Calculated properties

At the r²SCAN ΔSCF level, an In atom (with a share of the trapped electrons; neighbours O at 2.10, 2.13 and 2.14 Å; nearest metal In at 2.79 Å; 2.74 Å from the defect) at interstitial H (charge -1; as a hydroxyl; nearest metals Zn at 2.4 Å, Ga at 2.5 Å, Ga at 2.5 Å, In at 2.7 Å and Zn at 3.2 Å) in InGaZnO₄ (amorphous) (remark: not checked against measurements; a learned potential made the glass; metals trap two of the electrons, and in HSE06 such forms are almost never as stable as charge +1; includes a lasting rearrangement of the glass; without the cell's charged background, about 0.2 eV higher per unit of positive charge) shows a core-level In 3d binding-energy shift (relative to its element's mean in the defect-free film) of -0.27 eV.